DFT results

compound, system, functional, remark, result
aqueous Si-Ge scission with HF as the etching species (SiF3-Ge(GeH3)3 cluster for SiGe), "3 additional explicit water molecules, 1 M etchant, associative mechanism", LC-ωPBE-D3(BJ)/SMD//B3LYP-D4, this method missed its lab check, "Gibbs energy change ΔG for forming the prereaction complex from the separated reactants at 25 °C 33.6 kJ/mol; Gibbs energy change from the separated reactants to the first intermediate (adduct) at 25 °C 9.7 kJ/mol; free energy of the second transition state (Si–Ge bond breaking) relative to the isolated reactants at 25 °C 96.7 kJ/mol; Gibbs energy of the 2nd intermediate with respect to the infinitely separated reactants at 25 °C (bond ruptured, new group attached to the centre) 94.1 kJ/mol; Gibbs free energy of TS3 (Si–O bond formation with H transfer) relative to the separated reactants at 25 °C 86.2 kJ/mol; product-complex free energy at 25 °C, referenced to the free reactants -62.0 kJ/mol"
"aqueous cleavage of the Ga-O bond of Ga(OH)2(H2O)-OZn(OH)(H2O)2 (a cluster model of an oxide of In, Ga, Zn or Sn, such as IGZO or ITO) by acid hydrolysis with H3O⁺", "hydrolytic pathway, 1 M etchant, 3 added explicit waters", LC-ωPBE-D3(BJ)/SMD//B3LYP-D4, "this method missed its lab check; includes the metal's uptake of water; the metal may hold too few waters; forms with a further bridge, which can be much lower, were left out", "Gibbs energy change ΔG for forming the prereaction complex from the separated reactants at 25 °C -47.9 kJ/mol; transition-state Gibbs energy measured from the separated reactants, for formation of one Ga-O bond, breaking of another and transfer of H, 25 °C 23.9 kJ/mol; product-complex free energy at 25 °C, referenced to the free reactants -34.2 kJ/mol"